First-principles data

| Compound | Space group | System | Theory | Remark | Surface energy per unit area [J/m^2] |
|---|---|---|---|---|---|
| Sc3Pt2Al (100) surface | Immm, no. 71 | thickness t = 3.5 Å | PET-OMat-S (machine-learned potential) | - | 1.2 |
| Nb5Mo (110) surface | P4/mmm, no. 123 | thickness t = 4.6 Å | SOGGA | doubtful: it includes the strain energy of another functional's geometry | 2.6 |
| RbMnSe2 (100) surface | I-4m2, no. 119 | thickness t = 3.9 Å | r²SCAN | - | 0.4 |
| Ru4Rh3 (0001) surface | P63/m, no. 176 | thickness t = 8.5 Å | r²SCAN | - | 2.6 |
| V3Se4 (110) surface | C2/m, no. 12 | thickness t = 6.4 Å | r²SCAN | not the ground state | 0.8 |
| CaRhZn (010) surface | Pnma, no. 62 | thickness t = 8.7 Å | r²SCAN | - | 1.1 |
| Pd3AuSb8 | R-3 | (0001) surface, 11.3 Å film | GGA-PBEsol | - | 1.0 |
| CsYMnBr6 | P312 | (11-20) surface, 10.5 Å film | HSE | - | 0.2 |
| Nb8W (110) surface | I4/mmm, no. 139 | thickness t = 20.8 Å | GGA-PBEsol | - | 2.3 |
| Sc3AuO6 (100) surface | P-1, no. 2 | thickness t = 12.7 Å | MS-B86bl | doubtful: it includes the strain energy of another functional's geometry | 1.2 |
| CaCo4In6 (001) surface | I-42m, no. 121 | thickness t = 9.5 Å | HSE | doubtful: it includes the strain energy of another functional's geometry | 1.1 |
| ScCoC2 (100) surface | P4/nmm, no. 129 | thickness t = 8.3 Å | LDA | doubtful: it includes the strain energy of another functional's geometry | 2.8 |
| PtNiAl2 (110) surface | Fm-3m, no. 225 | thickness t = 8.4 Å | HSE | doubtful: it includes the strain energy of another functional's geometry | 1.4 |
| Sc2CoSiGe (010) surface | C2/m, no. 12 | thickness t = 7.9 Å | r²SCAN+rVV10 | - | 2.3 |
| Hf2NbAg | P4/mmm | (110) surface, 9.5 Å film | HISS | doubtful: it includes the strain energy of another functional's geometry | 2.0 |
| TaVN (11-20) surface | P3m1, no. 156 | thickness t = 6.0 Å | r²SCAN | - | 3.0 |